DFT results

Formula  Space group  Functional  Result  experiment
Fe1 Sb1 Te1  P21/c, #14  r2SCAN+rVV10  ρ 8.39 g/cm³; formation energy ΔE_cp relative to the most competing phases 65 meV atom⁻¹; crystal binding energy relative to isolated atoms 3.42 eV per atom  density 7.97 g/cm³ (arsenopyrite type, 298 K, X-ray density)
pyrite-type MgTe2  Pa-3  r2SCAN+rVV10  ρ 5.31 g/cm³; formation energy ΔE_cp relative to the most competing phases -27 meV atom⁻¹; crystal binding energy relative to isolated atoms 2.97 eV per atom  -
CuAl31O48  R3  r2SCAN meta-GGA  ρ 4.06 g/cm³; formation energy ΔE_cp relative to the most competing phases 6 meV atom⁻¹; crystal binding energy relative to isolated atoms 6.36 eV per atom  -
Ag1 Au1 Te4  P2/c, #13  r2SCAN meta-GGA  ρ 7.67 g/cm³; formation energy ΔE_cp relative to the most competing phases -20 meV atom⁻¹; crystal binding energy relative to isolated atoms 2.64 eV per atom; DOS at E_F 0.03 per eV per atom  density 8.1 g/cm³
LaPd5Ge3  Cmcm  r2SCAN meta-GGA  ρ 9.06 g/cm³; formation energy ΔE_cp relative to the most competing phases 56 meV atom⁻¹; crystal binding energy relative to isolated atoms 4.69 eV per atom; DOS at E_F 0.39 per eV per atom  -
Sr3Ag3Cd2  Cmcm  r2SCAN meta-GGA  ρ 5.89 g/cm³; formation energy ΔE_cp relative to the most competing phases 13 meV atom⁻¹; crystal binding energy relative to isolated atoms 2.33 eV per atom; DOS at E_F 0.58 per eV per atom  -
Ag2 Cd1 Ge1 S3 Te1  Cm, #8  r2SCAN+rVV10  ρ 5.31 g/cm³; formation energy ΔE_cp relative to the most competing phases 41 meV atom⁻¹; crystal binding energy relative to isolated atoms 3.27 eV per atom  -
ordered Ta0.75Nb0.25C  Pm-3m, #221  r2SCAN meta-GGA  ρ 12.74 g/cm³; formation energy ΔE_cp relative to the most competing phases 10 meV atom⁻¹; crystal binding energy relative to isolated atoms 8.27 eV per atom; DOS at E_F 0.32 per eV per atom  -
YMoN3  Pna21  r2SCAN meta-GGA  ρ 6.19 g/cm³; formation energy ΔE_cp relative to the most competing phases 43 meV atom⁻¹; crystal binding energy relative to isolated atoms 5.90 eV per atom  -
Zn4Te3Se  P-43m  r2SCAN meta-GGA  ρ 5.55 g/cm³; formation energy ΔE_cp relative to the most competing phases 18 meV atom⁻¹; crystal binding energy relative to isolated atoms 2.52 eV per atom  -
orthorhombic Cu2CdGeSe4  -  r2SCAN+rVV10  ρ 5.73 g/cm³; formation energy ΔE_cp relative to the most competing phases 6 meV atom⁻¹; crystal binding energy relative to isolated atoms 3.45 eV per atom  density 5.638 g/cm³ (β, orthorhombic)
cubic perovskite SrCoO3  Pm-3m  r2SCAN meta-GGA  ρ 5.88 g/cm³; formation energy ΔE_cp relative to the most competing phases 95 meV atom⁻¹; crystal binding energy relative to isolated atoms 4.95 eV per atom; DOS at E_F 0.52 per eV per atom  density 5.605 g/cm³ (perovskite, from unit-cell volume)